Simulation summary

Task: estimate the GGA-PBEsol result for LaPdTl [P-62m] (r2SCAN structure).
Answer: product of bulk resistivity and electron mean free path for current along a, with constant mean free path 25.3 ×10⁻¹⁶ Ω m², product of bulk resistivity and electron mean free path for current along c, with constant mean free path 12.9 ×10⁻¹⁶ Ω m² and resistivity-mean free path product ρλ in the constant-λ approximation (from the orientationally averaged conductivity) 19.1 ×10⁻¹⁶ Ω m²

Task: estimate the GGA-PBEsol result for MgRh6As4 [P-6m2] (r2SCAN structure).
Answer: product of bulk resistivity and electron mean free path for current along a, with constant mean free path 20.8 ×10⁻¹⁶ Ω m², product of bulk resistivity and electron mean free path for current along c, with constant mean free path 20.4 ×10⁻¹⁶ Ω m² and resistivity-mean free path product ρλ in the constant-λ approximation (from the orientationally averaged conductivity) 20.7 ×10⁻¹⁶ Ω m²

Q: What does r2SCAN+SOC give for bcc tantalum (remark: not checked against measurements)?
A: The product of bulk resistivity and electron mean free path, ρ₀λ, for constant mean free path is 4.36 ×10⁻¹⁶ Ω m².

Q: What does HSE give for full-Heusler Ga2IrLi (remark: not checked against measurements)?
A: The product of bulk resistivity and electron mean free path, ρ₀λ, for constant mean free path is 8.41 ×10⁻¹⁶ Ω m².

Task: estimate the HSE result for hexagonal Hg2Sr [P6/mmm, hexagonal] (geometry optimized at the r²SCAN level) (remark: the lattice has imaginary phonons at 295 K in one or more functionals).
Answer: product of bulk resistivity and electron mean free path for current along a, with constant mean free path 16.7 ×10⁻¹⁶ Ω m², product of bulk resistivity and electron mean free path for current along c, with constant mean free path 17.0 ×10⁻¹⁶ Ω m² and resistivity-mean free path product ρλ in the constant-λ approximation (from the orientationally averaged conductivity) 16.8 ×10⁻¹⁶ Ω m²

Task: estimate the r²SCAN result for NbRh3 [Pm-3m] (r2SCAN structure).
Answer: product of bulk resistivity and electron mean free path, ρ₀λ, for constant mean free path 9.45 ×10⁻¹⁶ Ω m²

Task: estimate the LAK result for cubic In2LiPd [Fm-3m, cubic] (geometry optimized at the r²SCAN level).
Answer: product of bulk resistivity and electron mean free path, ρ₀λ, for constant mean free path 12.5 ×10⁻¹⁶ Ω m²

Task: estimate the r2SCAN+SOC result for tetragonal BaMg2Sn2 [P4/nmm, tetragonal] (geometry optimized at the r²SCAN level).
Answer: product of bulk resistivity and electron mean free path for current along a, with constant mean free path 36.4 ×10⁻¹⁶ Ω m², product of bulk resistivity and electron mean free path for current along c, with constant mean free path 658 ×10⁻¹⁶ Ω m² and resistivity-mean free path product ρλ in the constant-λ approximation (from the orientationally averaged conductivity) 53.2 ×10⁻¹⁶ Ω m²

Q: What does GGA-PBEsol give for tetragonal HfSiSe (hafnium silicon selenide) [P4/nmm, tetragonal] (geometry optimized at the r²SCAN level)?
A: The product of bulk resistivity and electron mean free path for current along a, with constant mean free path is 22.7 ×10⁻¹⁶ Ω m², the product of bulk resistivity and electron mean free path for current along c, with constant mean free path is 141 ×10⁻¹⁶ Ω m² and the resistivity-mean free path product ρλ in the constant-λ approximation (from the orientationally averaged conductivity) is 31.5 ×10⁻¹⁶ Ω m².

Q: What does HSE give for tetragonal HLiPd [P4/mmm, tetragonal] (geometry optimized at the r²SCAN level)?
A: The product of bulk resistivity and electron mean free path for current along a, with constant mean free path is 15.3 ×10⁻¹⁶ Ω m², the product of bulk resistivity and electron mean free path for current along c, with constant mean free path is 15.4 ×10⁻¹⁶ Ω m² and the resistivity-mean free path product ρλ in the constant-λ approximation (from the orientationally averaged conductivity) is 15.4 ×10⁻¹⁶ Ω m².

Q: What does GGA-PBEsol give for BaSi2 [P6/mmm] (r2SCAN structure) (remark: the lattice has imaginary phonons at 295 K in one or more functionals)?
A: The product of bulk resistivity and electron mean free path for current along a, with constant mean free path is 9.46 ×10⁻¹⁶ Ω m², the product of bulk resistivity and electron mean free path for current along c, with constant mean free path is 30.2 ×10⁻¹⁶ Ω m² and the resistivity-mean free path product ρλ in the constant-λ approximation (from the orientationally averaged conductivity) is 12.3 ×10⁻¹⁶ Ω m².

Q: What does HSE give for Li2Ni12P7 [P-6] (r2SCAN structure)?
A: The product of bulk resistivity and electron mean free path for current along a, with constant mean free path is 28.7 ×10⁻¹⁶ Ω m², the product of bulk resistivity and electron mean free path for current along c, with constant mean free path is 12.4 ×10⁻¹⁶ Ω m² and the resistivity-mean free path product ρλ in the constant-λ approximation (from the orientationally averaged conductivity) is 19.9 ×10⁻¹⁶ Ω m².

Q: What does r²SCAN give for C15 LaRh2 [Fd-3m] (r2SCAN structure)?
A: The product of bulk resistivity and electron mean free path, ρ₀λ, for constant mean free path is 17.9 ×10⁻¹⁶ Ω m².

Task: estimate the r2SCAN+SOC result for orthorhombic Au4KSn6 [Fddd, orthorhombic] (r²SCAN geometry, a < b < c setting).
Answer: product of bulk resistivity and electron mean free path for current along a, with constant mean free path 22.7 ×10⁻¹⁶ Ω m², product of bulk resistivity and electron mean free path for current along b, with constant mean free path 22.3 ×10⁻¹⁶ Ω m², product of bulk resistivity and electron mean free path for current along c, with constant mean free path 65.8 ×10⁻¹⁶ Ω m² and resistivity-mean free path product ρλ in the constant-λ approximation (from the orientationally averaged conductivity) 28.8 ×10⁻¹⁶ Ω m²

Task: estimate the TASK result for hexagonal Cu2La [P6/mmm, hexagonal] (remark: not checked against measurements).
Answer: product of bulk resistivity and electron mean free path for current along a, with constant mean free path 10.1 ×10⁻¹⁶ Ω m², product of bulk resistivity and electron mean free path for current along c, with constant mean free path 15.3 ×10⁻¹⁶ Ω m² and orientation-averaged ρ₀λ figure of merit in the constant-mean-free-path approximation 11.3 ×10⁻¹⁶ Ω m²

Q: What does LAK give for D024 HfPt3 (geometry optimized at the r²SCAN level)?
A: The product of bulk resistivity and electron mean free path for current along a, with constant mean free path is 92.3 ×10⁻¹⁶ Ω m², the product of bulk resistivity and electron mean free path for current along c, with constant mean free path is 47.5 ×10⁻¹⁶ Ω m² and the resistivity-mean free path product ρλ in the constant-λ approximation (from the orientationally averaged conductivity) is 70.2 ×10⁻¹⁶ Ω m².